Calculated properties

Q: What does r2SCANh give for Mg32GeSi15 (space group Im-3m)?
A: The magnetic moment is 0.00 Bohr magnetons per atom.

Q: What does HSE06 hybrid DFT give for In3GaN4 (space group Cm)?
A: The magnetic moment is 0.00 Bohr magnetons per atom.

Q: What does r2SCAN meta-GGA give for Sc4NiTe (space group Pnma)?
A: The magnetic moment is 0.00 Bohr magnetons per atom.

Task: estimate the r2SCAN meta-GGA result for Mn15Ni16Zn (space group Fm-3m).
Answer: magnetic moment 2.26 Bohr magnetons per atom

Task: estimate the r2SCAN meta-GGA result for Al7RhW12O48 (space group P1).
Answer: magnetic moment 0.00 Bohr magnetons per atom

Q: What does r2SCAN meta-GGA give for Zr8C4N3 (space group R-3m)?
A: The magnetic moment is 0.00 Bohr magnetons per atom.

Task: estimate the HSE06 hybrid DFT result for Sr4V4O11 (space group C2/c).
Answer: magnetic moment 0.00 Bohr magnetons per atom

Task: estimate the HSEsol result for olivine Mg2SiO4.
Answer: magnetic moment 0.00 Bohr magnetons per atom

Q: What does r2SCAN meta-GGA give for CdPdAs4O12 (space group P-31m)?
A: The magnetic moment is 0.00 Bohr magnetons per atom.

Task: estimate the r2SCAN meta-GGA result for SrGa4O7 (space group C2/c).
Answer: magnetic moment 0.00 Bohr magnetons per atom

Q: What does r2SCAN+rVV10 give for Ga4GeSb2Se (space group I-42m)?
A: The magnetic moment is 0.00 Bohr magnetons per atom.

Task: estimate the r2SCAN+rVV10 result for SrAg2GeSe4 (space group I222).
Answer: magnetic moment 0.00 Bohr magnetons per atom

Q: What does HSE06+D3 give for (NH4)8Ge(TeBr6)3Br6 (space group Pm-3m)?
A: The magnetic moment is 0.00 Bohr magnetons per atom.

Task: estimate the r2SCAN+rVV10 result for SrSm2S2F4 (space group I4/mmm) (remark: 4f moments left out).
Answer: magnetic moment 0.00 Bohr magnetons per atom

Task: estimate the GGA-PBEsol result for Ti3C2Sb (space group P63/mmc).
Answer: magnetic moment 0.00 Bohr magnetons per atom

Q: What does HSE06+D3 give for InSiTe3 (space group R-3)?
A: The magnetic moment is 0.00 Bohr magnetons per atom.